Simulation summary

crystal	space group	functional	density of electronic states g(E) within roughly 0.4 eV on either side of the Fermi level [states/eV per atom]
Ti<sub>2</sub>Al	No. 139	hybrid DFT (HSE06)	0.479